## rhombohedral NaTiSe₂ (#166)
the relaxation of a second structure type (r²SCAN) results
ΔE_g (DFT) on going to the chalcopyrite phase: 0.13 eV
ΔV/V_0 (original phase → chalcopyrite): 36.9 %

## orthorhombic LaNiIn₄(110) surface (#63), spin polarisation off
r2SCAN meta-GGA results
γ_surf: 0.93 J/m^2

## tetragonal Ni₂O(SO₄) (#141)
r²SCAN+U results
formation energy per atom: -1.38 eV/atom

## cubic NaLaRuH₆ (#216)
r2SCAN meta-GGA results
H₂ release energy: 1.60 eV per molecule
relative mass loss Δm/m_0 for the first H₂ release step: 1.50 %